Within PBE0-D3(BJ), the gas-phase reaction LaCp2(nPr) → LaCp2 + nPr (remark: not checked against measurements) is found to have a BDE at 298 K of 247.6 kJ mol⁻¹ and a ΔS_rxn at 298 K and 1 bar of 171 J/(mol K).
Within CCSD(T)//PBE0-D3(BJ), the gas-phase reaction InH3(AsH3) → InH3 + AsH3 is found to have a BDE at 298 K of 31.4 kJ mol⁻¹.
the gas-phase reaction SeMe → Se + Me was studied in CCSD(T)//PBE0-D3(BJ), where its BDE at 298 K equals 257.7 kJ mol⁻¹.
the gas-phase reaction Sn(NEtMe)2 → Sn(NEtMe) + NEtMe was studied in ωB97M-V//PBE0-D3(BJ) (remark: not checked against measurements), where its BDE at 298 K equals 247.7 kJ mol⁻¹, its Gibbs free energy of reaction at 298 K and 1 bar equals 186 kJ mol⁻¹, its Gibbs free energy of reaction at 500 K and 1 bar equals 143 kJ mol⁻¹ and its Gibbs free energy of reaction at 700 K and 1 bar equals 101 kJ mol⁻¹.
the gas-phase reaction MnCp(CO)2(NMe3) → MnCp(CO)(NMe3) + CO was studied in ωB97M(2)//PBE0-D3(BJ) (remark: this method missed its lab check; far from the other functionals; a ground state's spin is unsure), where its BDE at 298 K equals 262.8 kJ mol⁻¹.
Within r2SCAN-D4//PBE0-D3(BJ), the gas-phase reaction SnH3(NHMe) → SnH3 + NHMe (remark: not checked against measurements) is found to have a BDE at 298 K of 250.0 kJ mol⁻¹.
the gas-phase reaction MoOBr4 → MoOBr3 + Br was studied in ωB97M(2)//PBE0-D3(BJ), where its BDE at 298 K equals 137.2 kJ mol⁻¹.
Within r2SCAN-D4//PBE0-D3(BJ), the gas-phase reaction AlF2 → AlF + F (remark: not checked against measurements) is found to have a BDE at 298 K of 466.4 kJ mol⁻¹.
Within ωB97M(2)//PBE0-D3(BJ), the gas-phase reaction GaF3(PMe3) → GaF3 + PMe3 (remark: this method missed its lab check) is found to have a BDE at 298 K of 157.6 kJ mol⁻¹.
Within ωB97M(2)//PBE0-D3(BJ), the gas-phase reaction SiEt3 → SiEt2 + Et is found to have a BDE at 298 K of 246.9 kJ mol⁻¹.
Within PBE0-D3(BJ), the gas-phase reaction Ge(iPr)Cl3 → GeCl3 + iPr is found to have a BDE at 298 K of 295.0 kJ mol⁻¹ and a ΔS_rxn at 298 K and 1 bar of 196 J/(mol K).
the gas-phase reaction GeH3(vinyl) → GeH3 + vinyl was studied in ωB97M-V//PBE0-D3(BJ) in PySCF (remark: not checked against measurements), where its BDE at 298 K equals 359.1 kJ mol⁻¹.
the gas-phase reaction MoF5(NCO) → MoF5 + NCO was studied in CCSD(T)//PBE0-D3(BJ) (remark: not checked against measurements), where its BDE at 298 K equals 230.6 kJ mol⁻¹.
the gas-phase reaction NbOCl3 → NbOCl2 + Cl was studied in ωB97M(2)//PBE0-D3(BJ) (remark: not checked against measurements), where its BDE at 298 K equals 435.3 kJ mol⁻¹.
Within ωB97M(2)//PBE0-D3(BJ), the gas-phase reaction WCl5(NMe2) → WCl4(NMe2) + Cl is found to have a BDE at 298 K of 223.3 kJ mol⁻¹.
the gas-phase reaction Zr(SiCl3)(NMe2)3 → Zr(NMe2)3 + SiCl3 was studied in PBE0-D3(BJ) (remark: not checked against measurements), where its BDE at 298 K equals 316.1 kJ mol⁻¹ and its ΔS_rxn at 298 K and 1 bar equals 190 J/(mol K).